Simulation summary

Calculations on gaseous Ti(NH2)3 (name: triamidotitanium) with binary-encounter-Bethe (BEB) theory on Hartree-Fock orbitals with an ωB97M-V threshold (remark: not checked against measurements; Hartree-Fock's electronic state may differ from DFT's; may be too high, from the shift of the highest orbital) yield an electron-impact ionisation rate coefficient for Maxwellian electrons at kT = 2 eV of 1.7e-15 m³/s, an electron-impact ionisation rate coefficient for Maxwellian electrons at kT = 3 eV of 7.5e-15 m³/s, an electron-impact ionisation rate coefficient for Maxwellian electrons at kT = 5 eV of 3.1e-14 m³/s and an electron-impact ionisation rate coefficient for Maxwellian electrons at kT = 10 eV of 1.2e-13 m³/s.

Calculations on a Zn atom (bonded to 4 O at 1.90 to 2.13 Å) in a-InGaZnO₄ model prepared by cooling at 3 K/ps (defect-free, melt-quenched sample 5) with r2SCAN with semicore states (remark: such values missed their lab check; a learned potential made the glass) yield a ⁶⁷Zn NQCC (C_Q) of -30.6 MHz.

With ωB97M-V/SMD//B3LYP-D4, we obtain for the first intermediate in the aqueous cleavage of the Si-O bond of Si(OPO(OH)2)(OSiH3)2-OSiH3 (a cluster model of SiO2) by HF (3 further explicit waters, etchant at 1 mol/L, associative path; at this point: adduct) a Si–O(leaving group) Wiberg bond index of 0.67, an IAO atomic charge at the Si centre of 1.90 e, an IAO charge on the leaving O of -0.99 e and a Wiberg index of the Si–F bond just formed of 0.46.

With optB88-vdW//rev-vdW-DF2, we obtain for the formation of SiCl₂N(C(CH₃)(NCH₃))(CH₃)* and Cl* from SiCl₃N(C(CH₃)(NCH₃))(CH₃)* on the Si-terminated (011) facet of RhSi in the MnP structure (indexed with b < a < c) (remark: the same calculation in rev-vdW-DF2 missed its lab check; a lower, chelated state may have been missed; the saddle is mainly another motion than the bond's breaking) a reaction barrier measured from the adsorbed reactant of 0.44 eV.

Calculations on 3-atom Mo cluster on the Ru(0001) surface (lowest-energy isomer identified, without surface reaction) with RPBE (remark: the same calculation in r2SCAN+rVV10 missed its lab check) yield a per-atom dissociation energy of the supported cluster into isolated adatoms of 0.00 eV, a reaction energy for cluster(N) → cluster(N−1) + isolated adatom, all adsorbed of 0.19 eV, an E/atom above the bulk metal of 0.85 eV and a binding energy per atom relative to free atoms (positive = bound) of 4.80 eV.

Calculations on Mo3B2 [P4/mbm] (r2SCAN structure) with r2SCAN + Boltzmann transport with a constant mean free path (remark: this method missed its lab check) yield an ordinary Hall coefficient for B ∥ a and ωcτ ≪ 1 at 295 K (RH < 0 for electrons) of -1.25 ×10⁻¹⁰ m³/C, a low-field ordinary Hall coefficient RH at 295 K for B ∥ c of -0.965 ×10⁻¹⁰ m³/C and a directional mean of the ordinary Hall coefficient for ωcτ ≪ 1 at 295 K (RH < 0 for electrons) of -1.15 ×10⁻¹⁰ m³/C.

Calculations on Ni diffusion along the Σ3(111)[11̄0] symmetric tilt GB in bcc W with PBEsol (remark: the same calculation in r2SCAN missed its lab check) yield an Em(Ni_i) along [11̄0], interstitial or interstitialcy of 2.64 eV and an Em(Ni_i) along [112̄], interstitial or interstitialcy of 2.64 eV.

Calculations on substitutional chlorine on the carbon site (Cl_C) in 4H-silicon carbide (4H polytype, charge 0, spin 1/2, on the hexagonal site of C, about Cs symmetry, nucleus: Si with 3 C at 1.83 Å, 1 Cl at 2.51 Å and 3 Si at 2.63 to 2.64 Å, with the most spin) with DD-PBE0 on HSE06 geometries yield a net spin within the atom's Voronoi cell of 0.321 electrons.

Calculations on gaseous MoFCl2⁻ (quintet, anion of: dichlorofluoromolybdenum) with ωB97X-D3(BJ) yield a harmonic vibrational frequency of mode 1 of 6 (ascending order) of 39 cm⁻¹, a harmonic vibrational frequency of mode 2 of 6 (ascending order) of 90 cm⁻¹, a harmonic vibrational frequency of mode 3 of 6 (ascending order) of 117 cm⁻¹, a harmonic vibrational frequency of mode 4 of 6 (ascending order) of 287 cm⁻¹, a harmonic vibrational frequency of mode 5 of 6 (ascending order) of 322 cm⁻¹ and a harmonic vibrational frequency of mode 6 of 6 (ascending order) of 565 cm⁻¹.

With r2SCAN+rVV10, we obtain for brookite TiO₂(111) (Pbca, free-standing slab, 4 cation layers) (indices defined for lattice constants 9.2, 5.4, 5.1 Å, nothing adsorbed) (remark: the same calculation in HSE06 missed its lab check; the k-mesh can miss a band edge) an ionisation energy I from bulk Ev (mean of top and bottom faces) of 7.57 eV.

With r2SCAN, we obtain for the 18 non-hydroxyl O atoms (those within 4 Å of the defect) at an O vacancy holding two H (charge +2; as one H on metal and a hydroxyl; the missing O was bonded to 3 In and 1 Ga; nearest metals Ga at 1.8 Å, In at 2.3 Å, In at 2.5 Å, In at 2.5 Å and Ga at 3.6 Å) in a-InGaZnO (In:Ga:Zn = 2:1:2) (remark: not checked against measurements; a learned potential made the glass; without the cell's charged background, about 0.2 eV higher per unit of positive charge) a mean initial-state chemical shift in O 1s binding energy with respect to the same sites in the defect-free host of 0.21 eV.

With r2SCAN+rVV10//rev-vdW-DF2, we obtain for Ti(N(CH3)2) adsorbed on Si-terminated C54-TiSi2(111) (remark: the same calculation in rev-vdW-DF2 missed its lab check) an E_form using solid Ti and CH₄, NH₃ and H₂ gases as references of 0.40 eV.

Calculations on L12 Rh₃Zr (geometry optimized at the r²SCAN level) with r2SCAN + Boltzmann transport with a constant mean free path (remark: this method missed its lab check) yield an ordinary low-field Hall coefficient RH at 295 K (negative for electrons) of 1.15 ×10⁻¹⁰ m³/C.

Calculations on the electron-induced loss of a singly charged fluorine cation from gas-phase TeOF₃ leaving neutral TeOF₂ and 2 free electrons with PBE0-D3(BJ)//ωB97X-D3(BJ) (remark: not checked against measurements) yield a thermochemical onset at 0 K of 19.34 eV.

Calculations on substitutional platinum on the silicon site (Pt_Si) in β-silicon nitride (orientationally averaged, 1×10²⁰ cm⁻³ defects in the -4 charge state, Pt displaced from the lattice site on relaxation, without phonon–carrier scattering) with HSE06 (partly with r2SCAN force constants) + T-matrix and Boltzmann transport (remark: the same calculation in r2SCAN missed its lab check on dopants that give free carriers; this method makes the pure crystal's conductivity far too high) yield a κL (300 K, defect mass perturbation only) of 66.6 W/mK.

Calculations on substitutional barium on the hafnium site (Ba_Hf) in monoclinic hafnium oxide (total spin moment of 1 μB in the -1 charge state and 0 μB in the -2 charge state) with DD-r2SCAN (remark: one charge is never the lowest (negative U); such values missed their lab check) yield a free-to-bound emission linewidth at 0 K (electron capture in charge state -1) of 0.56 eV.

Calculations on F on O's site in amorphous In-Ga-Zn oxide (In:Ga:Zn = 2:1:1) (at an O site originally bonded to In at 2.10 Å, In at 2.17 Å, In at 2.19 Å, In at 2.38 Å, Fermi level at the conduction band minimum, against ½F2 and ½O2) with HSE06 (remark: a learned potential made the glass; not checked against measurements; one site in one model) yield an energy of formation for charge state +1 of -0.67 eV.

Calculations on the gas-phase reaction Hf(CH3)2Cp2 + Si(O)(OSiH3)2 → Hf(OSi(OSiH3)2(cyclo[CHCHCHCHCH]))(CH3)2Cp (second reactant: a molecular model of a silanone, which is an Si=O; surface modeled: silica) with ωB97M-V//ωB97X-D3(BJ) (remark: not checked against measurements) yield an enthalpy of the singlet transition state relative to the separated reactants at 298 K of -18.8 kJ/mol.

With LDA on r2SCAN+rVV10 geometries, we obtain for the 10-cation-layer free-standing (112̄0) slab of hexagonal wurtzite AlN (P63mc) (lateral cell dimensions optimized, as-cut areas used, no adsorbates) (remark: not checked against measurements) a surface energy σ (mean of both faces) of 2.58 J m-2, an excess energy over wurtzite bulk (P63mc) of 430.4 meV per cation and an absolute electrostatic potential energy difference between the vacuum regions on either side of the slab of 0.00 eV.

Calculations on the reaction O-H* + Hf(OiPr)4 → O-Hf(OiPr)3* + iPrOH (Hf(OiPr)4 = tetraisopropoxohafnium) at a full inhibitor layer of bis(dimethylamino)dimethylsilane (bound by SiMe2(NMe2)2 + H* → SiC4H12N* + C2H7N; 2.1 per nm²) on amorphous SiO₂ with 4.1×10¹⁴ OH/cm² (simulation cell cross-section 1.45 nm²) with r2SCAN+rVV10 (remark: an unconfirmed saddle; one patch of a glass that a learned potential made; the slab has a lower form) yield an atoms-in-molecules (AIM) charge of the reacting H atom at the transition state of 0.65 e and an atoms-in-molecules (AIM) charge of the reacting Hf atom at the transition state of 2.66 e.

With CCSD(T)//PBE0-D3(BJ), we obtain for the gas-phase reaction Cr(C6H6)(CO)3 → Cr(C6H6)(CO)2 + CO (remark: a ground state's spin is unsure; the program warned about an electronic state) a BDE_298 of 208.8 kJ/mol.

Calculations on CoCp2 adsorbed on bare Co(0001) (intact molecule, surface coverage 1.19 nm^-2) with vdW-DF2 (remark: partly dissociated, with a bond stretched by over 18%; at best metastable, as a reacted form is lower in r2SCAN+rVV10) yield a nearest adsorbate Co–surface Co bond distance of 2.31 Å.

With rev-vdW-DF2, we obtain for the reaction Ti(HN(CH3)2)(N(CH3)2)N* → Ti(N(CH3)2)N* + HN(CH3)2* on N/Ti-terminated TiN(100) a Ti-N bond length in the transition state (breaking bond) of 3.75 Å, an abs(ν_imag) at the TS, rigid slab of 45 cm⁻¹, a total net Bader charge of the adsorbed species in the TS geometry of -0.30 e and a zero-point vibrational energy correction to the forward reaction barrier of -0.06 eV.

Calculations on inward diffusion of N at the Si-terminated tetragonal MoSi2(112) surface (the most weakly bound atom of an adsorbed layer of 4.8 N atoms/nm² (4 per cell), with the others left on the surface, from its most stable site on the surface to that up to 2.15 Å deep) with rev-vdW-DF2 (remark: not checked against measurements) yield an Ea (overall, without ZPE) of 2.02 eV, a zero-point energy correction to the barrier of -0.03 eV and an attempt frequency at 300 °C of 9.6e+12 s⁻¹.

Calculations on a chlorine interstitial (Clᵢ) in purple plague (AuAl₂) [Fm3̄m] with PBEsol (remark: not checked against measurements; a host atom left its site as it relaxed) yield a formation energy relative to the most stable Cl site in the extreme Au-rich limit, where a native defect has zero formation energy of 1.18 eV, a formation energy relative to the most stable Cl site in the extreme Al-rich limit, where a native defect has zero formation energy of 1.55 eV and a ΔEf relative to the most stable Cl site (midpoint chemical potentials) of 0.75 eV.

With HSE06, we obtain for single Cu adatom on a freestanding 1T-SnS₂ monolayer (remark: not checked against measurements) a ΔHf(q = 0) vs fcc Cu of 0.79 eV.

Calculations on SiH₃N(CH₃)₂ adsorption on Ru/Si-terminated CsCl-type RuSi(110) with r2SCAN+rVV10//rev-vdW-DF2 (remark: the same calculation in rev-vdW-DF2 missed its lab check) yield an E_ads (negative if bound) of -2.32 eV and a formation energy w.r.t. CH₄(g) + NH₃(g) + SiH₄(g) + H₂(g) of -0.47 eV.

With r2SCAN+rVV10, we obtain for tetragonal ZrO₂ (P42/nmc) with cation sites 6.25% occupied by Sc and O sites 1.56% vacant for compensation and 3.12% vacant uncompensated (σ = 0, single SQS configuration, Zr₃₀Sc₂O₆₁) a mass density ρ of 5.932 g/cm3 and an effective polar optical phonon frequency of 230 cm⁻¹.

With RPBE//r2SCAN+rVV10, we obtain for the reaction P(SiH3)3(g) → P(SiH3)2* + SiH3* (dissociative adsorption) at two neighbouring rebonded atoms at a step's foot (bare Si and bare Si) on stepped silicon (001)-(2×1) surface, rebonded SB edge structure, all other surface sites capped by H (periodic surface cell, 4.73 nm²) (remark: r2SCAN+rVV10 missed its lab check on barriers) a surface reaction barrier from the adsorbed reactant, E_act of 0.10 eV, a transition state energy with respect to the isolated reactants of -0.36 eV and a barrier for the reverse reaction of 1.46 eV.

Calculations on the gas-phase ion-pair formation e⁻ + EtCHO → CH2CHO⁻ + CH3⁺ + e⁻ (parent molecule: propanal) with ωB97M-V//ωB97X-D3(BJ) (remark: not checked against measurements) yield a thermochemical onset at 0 K of 11.50 eV.

With r2SCAN-D4//ωB97X-D3(BJ), we obtain for the reaction CoBr₃(g) + e⁻ → CoBr₂⁻(g) + Br(g) (remark: not checked against measurements) a thermochemical onset at 0 K of -0.51 eV.

Calculations on C–H bond scission in adsorbed ethylcyclopentadienyl to give cyclo[C(CHCH₃)CHCHCHCH]* + H* on Ni(111) with r2SCAN+rVV10//rev-vdW-DF2 (remark: not checked against measurements) yield an energy of reaction with all species adsorbed separately of -0.27 eV.